First-principles data

Hf4PtSe6Te4 in P3m1 was studied in r2SCAN+rVV10, where its density of states within about 0.4 eV of the Fermi level equals 0.153 states/eV per atom. Within HSE06+D3, PbH4 in C2/c (at 2 GPa) is found to have a longest distance from Pb to its first shell of neighbours of 1.749 Å and a change in volume of -23.75 %. Cu₂Al₃ in P-3m1 (uniaxial strain ∥ [1-100]: +0.8%) was studied in PBEsol, where its volume equals 14.6 Å³ per atom. MgHg3Se4 in C2/m was studied in PBEsol, where its calculated band gap equals 0.00 eV. Ta2CrFeRu2 in C2/m was studied in r2SCAN (remark: doubtful), where its net magnetic moment equals 0.20 μB per atom. Within BEEF-vdW, ScNbZr6 in P-6m2 is found to have a density of states within about 0.2 eV of the Fermi level of 1.088 states/eV per atom. Within SevenNet-l3i5 (machine-learned potential), TiTa₂NiSi₄ in Pm is found to have a formation energy of -0.44 eV per atom. Fe₄Co₄N in I4/mmm was studied in r2SCAN, where its calculated band gap equals 0.00 eV. Within HSE06, SiBi4Te7 in P-3m1 (-0.75% biaxial strain in the (0001) plane) is found to have a calculated band gap of 0.97 eV. Within SCAN, BaScAl₂O₆ in R-3 is found to have a calculated band gap of 0.00 eV. GeSiC in I-4m2 (under biaxial strain of -1.5% in the (001) plane) was studied in OFR2, where its density of states within about 0.2 eV of the Fermi level equals 0.193 states/eV per atom. Within r2SCAN, chromium gallium carbide MAX phase in P6₃/mmc (uniaxial strain ∥ [0001]: +3%) is found to have a mean transverse strain of -0.822 %. GdCoPbSi₂ in Aem2 (at 5 GPa) was studied in PBEsol, where its density of states within about 0.2 eV of the Fermi level equals 0.428 states/eV per atom, its spin polarisation near the Fermi level equals -8.45 % and its largest spin moment on one atom equals 6.907 μB. Within revTPSS, Nb₂Cu₃ in I4/mmm is found to have a density of states within about 0.2 eV of the Fermi level of 0.663 states/eV per atom. C₆H₁₂AgN₂O₈ in P-1 (at 8 GPa) was studied in rev-vdW-DF2 (remark: doubtful: the average over energy may be far from the value at the Fermi level itself, and can even change the other way), where its density of states within about 0.4 eV of the Fermi level equals 0.097 states/eV per atom. Au₂CdGeS₃Te in Cm was studied in MACE-MPA-0 (machine-learned potential), where its volume equals 26.8 Å³ per atom. Within HSE06, CsIBr in Cm (remark: doubtful) is found to have a hole mass (harmonic mean over directions) of 0.382 m_e. Cd₅Pb₂S₆Se in R3m was studied in LDA, where its volume equals 26.5 Å³ per atom. SrRh₆Sn₃P in P-6m2 was studied in r2SCAN, where its density of states within about 0.4 eV of the Fermi level equals 0.428 states/eV per atom. Within r2SCAN, Mg₃S₂Te in P-3m1 is found to have a volume of 20.3 Å³ per atom. AuCd2InS4 in I-42m was studied in PBEsol (remark: without LO-TO splitting), where its highest zone-center phonon frequency equals 305 cm⁻¹. Na₃SeH in Pm-3m was studied in LDA, where its formation energy equals -0.82 eV per atom. Within HSE06, CuAgB2Se4 in I-4 is found to have a calculated smallest direct gap of 2.659 eV. In₆AsS₄ in Cmcm was studied in HSE06, where its density of states within about 0.4 eV of the Fermi level equals 0.206 states/eV per atom. Within PET-MAD-S 1.6 (machine-learned potential), Ti₆N₆TeS₂ in P-31m is found to have a formation energy of -1.50 eV per atom. Within r2SCAN, Ti3SbO2 in P-3m1 (at 9 GPa) is found to have a lattice constant a of 3.032 Å, a lattice constant c of 9.230 Å, a density of 6.718 g/cm³, a mean distance to the nearest neighbour of 2.231 Å, a shortest distance from O to its first shell of neighbours of 2.089 Å and a longest distance from O to its first shell of neighbours of 2.125 Å. Within r2SCAN+D3(BJ), C4H3N3 in Pc (remark: doubtful) is found to have a mean electron effective mass of 3.42 electron masses. Ca₂HgO₂I₂ in C2/m was studied in SevenNet-0 (machine-learned potential), where its formation energy equals -1.79 eV per atom. Within HSE06, YZr₂Ge₄ in Immm is found to have a formation energy of -0.71 eV per atom. BeZnSiGeAs₄ in P1 was studied in GLLB-SC, where its hole mass (harmonic mean over directions) equals 0.199 m_e. ordered Mg₀.₂₅Zn₀.₇₅Pt in I4/mmm (under biaxial strain of -2.4% in the (100) plane) was studied in r2SCAN, where its volume equals 14.1 Å³ per atom. FeAu₂In in Pmmm (uniaxial ε_[100] = +3%, ε⊥ = 0) was studied in HSE06, where its net magnetic moment equals 0.00 μB per atom.